First-principles data

Within DFT (PBEsol), a Cd atom occupying a Ga lattice site (Cd_Ga) in trigonal GaAlN₂ (P3m1, No. 156) (1-in-9 replacement) (remark: doubtful: the moment doesn't fit the electron count, so bands are partly filled on this k-mesh) is found to have a total magnetic moment per cell of 0.863 μB and a highest spin moment of any atom of 0.068 μB.